Calculated properties

## Ti2SiN in R-3m
hybrid DFT (HSE06) results
lowest optical phonon at the zone centre (negative if imaginary): 173.3 cm⁻¹

## tetragonal ZrPt2Zn in P4/mmm, No. 123
SevenNet-0 (machine-learned potential) results
lowest optical phonon at the zone centre (negative if imaginary): 22.64 cm⁻¹

## Mg6La4AgAu in Fmm2
DFT (r2SCAN) results
lowest optical phonon at the zone centre (negative if imaginary): 26.95 cm⁻¹

## rhombohedral Pb3SnSe2Te2 in R3m, No. 160
PET-MAD-S 1.6 (machine-learned potential) results
lowest optical phonon at the zone centre (negative if imaginary): 25.47 cm⁻¹

## XA-type Fe2CoSi, -0.75% (001) biaxial strain
DFT (r2SCAN) results
lowest optical phonon at the zone centre (negative if imaginary): 273.0 cm⁻¹

## La3Ag2Al in P-3m1
DFT (PBEsol) results
lowest optical phonon at the zone centre (negative if imaginary): 41.17 cm⁻¹

## tetragonal Ti4NiCu in P4/mmm, No. 123
hybrid DFT (HSE06) results
lowest optical phonon at the zone centre (negative if imaginary): 107.5 cm⁻¹

## monoclinic Cd6Te5Se in Cm, No. 8, +2.25% biaxial strain in (010), no Poisson relaxation
DFT (r2SCAN) results
lowest optical phonon at the zone centre (negative if imaginary): 28.96 cm⁻¹

## monoclinic In4N3Sb in Pm, No. 6
DFT (r2SCAN) results
lowest optical phonon at the zone centre (negative if imaginary): 41.28 cm⁻¹

## rhombohedral Pd3Si2 in R-3m, No. 166
MACE-MPA-0 (machine-learned potential) results
lowest optical phonon at the zone centre (negative if imaginary): 57.84 cm⁻¹

## rhombohedral BaIr2Cu in R3m, No. 160, -3.6% biaxial strain in (0001), no Poisson relaxation
DFT (PBEsol) results
lowest optical phonon at the zone centre (negative if imaginary): 61.97 cm⁻¹

## orthorhombic TaNb3CN in Imm2, No. 44
PET-OMAD-S (machine-learned potential) results
lowest optical phonon at the zone centre (negative if imaginary): 132.1 cm⁻¹

## orthorhombic LiAlSi2O6 in C222, No. 21
DFT (PBEsol) results
lowest optical phonon at the zone centre (negative if imaginary): -39.80 cm⁻¹

## trigonal CaCd7O8 in P3m1, No. 156
DFT (PBEsol) results
lowest optical phonon at the zone centre (negative if imaginary): 46.14 cm⁻¹

## ilmenite-type NiTiO3, +4.5% uniaxial deformation along [1-100]
PET-OMat-S (machine-learned potential) results
remark: not the ground state
lowest optical phonon at the zone centre (negative if imaginary): 172.3 cm⁻¹

## B3 MgSe, +1.5% (111) biaxial strain
PBEsol+D3 results
lowest optical phonon at the zone centre (negative if imaginary): 279.2 cm⁻¹

## Ni4SnSiO8 in F-43m, at 2 GPa
hybrid DFT (HSE06) results
lowest optical phonon at the zone centre (negative if imaginary): 152.9 cm⁻¹

## monoclinic AlSCl in P21/m, No. 11
rVV10 results
lowest optical phonon at the zone centre (negative if imaginary): 80.23 cm⁻¹

## orthorhombic SiCN2 in Pmn21, No. 31, +3% biaxial strain in (001), no Poisson relaxation
DFT (r2SCAN) results
lowest optical phonon at the zone centre (negative if imaginary): 120.6 cm⁻¹
mean electronic relative permittivity: 5.243
long-wavelength refractive index (mean over directions): 2.290

## monoclinic Sr2ZnCdO2Se2 in Cm, No. 8
DFT (PBEsol) results
lowest optical phonon at the zone centre (negative if imaginary): 42.63 cm⁻¹
mean electronic relative permittivity: 5.290
long-wavelength refractive index (mean over directions): 2.300

## monoclinic Hg4S2SeTe in Cm, No. 8
DFT (PBEsol) results
lowest optical phonon at the zone centre (negative if imaginary): 15.56 cm⁻¹

## CuGeF6 in P-1, -1% biaxial strain in the (001) plane
DFT (PBEsol) results
lowest optical phonon at the zone centre (negative if imaginary): 107.0 cm⁻¹

## hexagonal BaPdSn in P63/mmc, No. 194
MACE-MPA-0 (machine-learned potential) results
lowest optical phonon at the zone centre (negative if imaginary): 32.27 cm⁻¹

## hexagonal InBiO2 in P63/mmc, No. 194
DFT (PBEsol) results
lowest optical phonon at the zone centre (negative if imaginary): 33.50 cm⁻¹

## tetragonal Ta3In in P4/mmm, No. 123, +1.2% (100) biaxial strain
hybrid DFT (HSE06) results
lowest optical phonon at the zone centre (negative if imaginary): 107.5 cm⁻¹

## TiAgAu in I4mm
DFT (r2SCAN) results
lowest optical phonon at the zone centre (negative if imaginary): 133.3 cm⁻¹

## tetragonal Mg2MoPt3 in P4/mmm, No. 123
hybrid DFT (HSE06) results
lowest optical phonon at the zone centre (negative if imaginary): 57.93 cm⁻¹

## triclinic CdGaAlSSe3 in P1, No. 1, -1% (001) biaxial strain
HSE12 results
lowest optical phonon at the zone centre (negative if imaginary): 67.64 cm⁻¹

## Ba2Sb2S5 in P21/c
DFT (r2SCAN) results
lowest optical phonon at the zone centre (negative if imaginary): -76.38 cm⁻¹
mean electronic relative permittivity: 6.750
long-wavelength refractive index (mean over directions): 2.598

## tetragonal CuZn2AlSe4 in I-42m, No. 121
DFT (r2SCAN) results
lowest optical phonon at the zone centre (negative if imaginary): 68.42 cm⁻¹
mean lattice thermal conductivity at 300 K: 8.794 W/(m K)
lattice thermal conductivity across the c axis at 300 K: 8.616 W/(m K)
lattice thermal conductivity along the c axis at 300 K: 9.149 W/(m K)
mean lattice thermal conductivity at 300 K with a single isotope of each element: 8.975 W/(m K)

## trigonal Cu2Al3 in P-3m1, No. 164, -1% uniaxial deformation along [11-20]
DFT (PBEsol) results
lowest optical phonon at the zone centre (negative if imaginary): 125.4 cm⁻¹

## Al3Co2 in P-3m1
EAM (force field) results
lowest optical phonon at the zone centre (negative if imaginary): 168.8 cm⁻¹